Calculated properties

r²SCAN run on monoclinic Cs2KInCl4 (space group Cm) finished: volume = 38.0 Å³ per atom
PBEsol run on In3Ga2BSb6 (space group P3m1), -1% biaxial strain in the (11-20) plane finished: volume = 29.2 Å³ per atom
AM05 run on orthorhombic Li7Cu (space group Cmmm) finished: calculated band gap = 0.00 eV
r²SCAN run on monoclinic Ba2Ni2Sn (space group C2/c) finished: volume = 25.6 Å³ per atom
PBEsol run on rhombohedral BiFeO3 (space group R-3c) (remark: doubtful: two programs disagree under PBEsol) finished: magnetic moment = 0.60 μB per atom; vs expt.: BiFeO3 (perovskite): saturation moment per atom 0.01 μB (in a saturating field, 5 K, weak ferromagnetism of canted antiferromagnet, epitaxial film, SQUID magnetometry)
HSE06 run on trigonal PbSi9C2 (space group P3m1) finished: calculated band gap = 0.00 eV
SCAN+rVV10 run on orthorhombic WCo (space group Pmma) finished: volume = 12.6 Å³ per atom
rSCAN run on hexagonal MnFeGe finished: calculated band gap = 0.00 eV
PBEsol run on Ruddlesden–Popper Li2SrNb2O7 (space group I4/mmm) finished: calculated smallest direct gap = 1.997 eV
PBEsol run on monoclinic Zn5S3Se2 (space group Cm) finished: hole mass (harmonic mean over directions) = 0.315 m_e
r²SCAN run on orthorhombic K2AgCl (space group Cmcm) finished: lowest optical phonon at the zone centre (negative if imaginary) = 30.88 cm⁻¹
PBEsol run on CaCrRh2 (space group P4/mmm) finished: orbital moment of the most magnetic element = 0.026 μB
r²SCAN run on tetragonal Pd2CoIn (space group P4/mmm) finished: magnetic moment = 0.49 μB per atom
LDA run on Ir4Rh5Ni (space group P4/mmm) finished: density of states within about 0.2 eV of the Fermi level = 1.258 states/eV per atom
r2SCAN+D3(BJ)-ATM run on triclinic C18H10Cl2 (space group P-1) finished: calculated band gap = 1.26 eV
HSE06 run on Ni5GaP (space group P4/mmm), -1% biaxial strain in the (100) plane finished: density of states within about 0.2 eV of the Fermi level = 0.096 states/eV per atom, energy relative to the unstrained cell = 2.155 meV/atom, mean in-plane stress, positive in tension = -3.148 GPa
PBEsol+DMFT run on Pd3CoPtNi7 (space group Pmm2), on the lattice of Fe3CoPtNi7 finished: largest lasting moment of a d shell in the paramagnet = 1.499 μB, largest instantaneous moment of a d shell = 1.842 μB, mass enhancement of the quasiparticles = 2.623
r2SCAN+rVV10 run on C6H4S4 (space group P-1), at 1.5 GPa finished: hole mass (harmonic mean over directions) = 1.895 m_e
r²SCAN run on orthorhombic Ni6Pd2Sn3Sb (space group Pmm2) finished: lattice constant a = 4.332 Å, lattice constant b = 5.074 Å, lattice constant c = 8.770 Å, density = 8.983 g/cm³, mean distance to the nearest neighbour = 2.552 Å, shortest distance from Sb to its first shell of neighbours = 2.615 Å
HSEsol run on tetragonal Pt4Pd4Ga (space group I4/mmm) finished: volume = 14.4 Å³ per atom
r2SCAN+D3(BJ) run on monoclinic Hf2Zr2S5Se3 (space group Pm) finished: hole mass (harmonic mean over directions) = 0.304 m_e
HSE06 run on trigonal PtNi7Ge4 (space group P-3m1) finished: density of states within about 0.4 eV of the Fermi level = 0.369 states/eV per atom
PBEsol run on tetragonal Fe3B (space group I-42m), -3.6% biaxial strain parallel to (100), zero out-of-plane strain finished: mean distance to the nearest neighbour = 2.062 Å, shortest distance from Fe to its first shell of neighbours = 2.050 Å, longest distance from Fe to its first shell of neighbours = 2.746 Å
r²SCAN run on Pd4Au5 (space group C2/m) finished: formation energy = -0.11 eV per atom
SevenNet-l3i5 (machine-learned potential) run on tetragonal TaNi5 (space group P4/mmm) finished: lowest optical phonon at the zone centre (negative if imaginary) = 96.21 cm⁻¹
r²SCAN run on MgFe2B2 (space group I4/mmm) (remark: not the ground state; doubtful; without LO-TO splitting) finished: highest zone-center phonon = 593 cm⁻¹
PBEsol run on Pd9NiAg2 (space group P4/mmm), -2% biaxial strain in the (001) plane (remark: doubtful: the k-mesh, or the interpolation on it, may be too coarse) finished: largest spin moment on one atom = 0.774 μB
r2SCAN+SOC run on MgSn4S2Te3 (space group I4/mmm) (remark: doubtful: the gap is so narrow that the bands may be crossed or inverted) finished: calculated band gap = 0.06 eV
WC run on tetragonal MgInSnSb (space group P4mm), -1.5% [001] uniaxial strain (remark: doubtful) finished: density of states within about 0.2 eV of the Fermi level = 0.423 states/eV per atom, mean Fermi velocity = 9.281 10⁵ m/s
LDA run on triclinic Co2PdSe4 (space group P1), P1 atomic arrangement (remark: doubtful: it includes the strain energy of another functional's geometry) finished: formation energy = -0.22 eV per atom
SCAN+rVV10 run on CdMg2ZnS4 (space group P3m1), P3m1 order with 20% unlike pairs finished: calculated band gap = 2.36 eV
PBEsol run on trigonal KGeBiI6 (space group P312) (remark: doubtful) finished: hole mass (harmonic mean over directions) = 3.310 m_e